The Mo_Ta defect in Li2TaNbO6 [R-3, rhombohedral] (substitution level 1/4) was studied in DFT-PBE (remark: doubtful), where its total spin moment per cell equals 0.333 μ_B and its largest atomic spin magnetic moment equals 0.230 μ_B.
A (110) slab of FeNiB [Fmmm, orthorhombic] (7.1 Å thick) was studied in WC (remark: doubtful: it includes the strain energy of another functional's geometry), where its surface energy γ equals 2.71 J/m2.
Within DFT-PBE, a film, in (110) orientation, of MgCd (about 8 Å thick, with lead in place of the outermost cadmium) is found to have a N(E) within ~0.2 eV of EF of 0.332 states/eV per atom.
Within DFT-PBE, the (111) surface of Co [Fm-3m] (15.9 Å film) (remark: doubtful) is found to have an average nearest-neighbor distance ⟨dNN⟩ of 2.424 Å, a slab thickness between the outermost nuclei of 13.87 Å and a shortest interatomic distance of 2.406 Å.